PBEsol run on tetragonal Cu2PdH2 (space group I4/mmm, tetragonal) (remark: without LO-TO splitting) finished: highest optical phonon frequency at Γ = 1329 cm⁻¹